Computed values

Ti$_3$W$_2$Al in P4/mmm, #123 was studied in DFT (PBEsol), where its density of states within about 0.4 eV of the Fermi energy equals 0.989 states/eV per atom and its maximum zone-centre phonon frequency ω$_{max}$ of the modelled cell equals 342.9 cm⁻¹. Within MS1, MnOs$_2$Al$_3$ in Cmmm, #65 (on the lattice of MnFe2Al3) is found to have a density of states within about 0.4 eV of the Fermi energy of 0.685 states/eV per atom and a largest on-site spin moment of 2.954 μ_B.